HSE03 predicts that ordered Cd0.5Hg0.5S in P3m1 (+2% uniaxial strain parallel to [11-20]) has a theoretical minimum direct band gap of 0.874 eV.
HSE06+D3(BJ) gives Al7As3PSb3 in P1 (with the lattice vectors of Ga7As3PSb3) a theoretical minimum direct band gap of 2.317 eV.
revTPSS predicts that Na3BN2 in P21/c (+1.6% biaxial strain in the (100) plane, other dimensions held) has a theoretical minimum direct band gap of 1.859 eV.
HSE06@PBE predicts that K2Se in Fm-3m (on the lattice of Rb2Se) has a theoretical minimum direct band gap of 2.659 eV.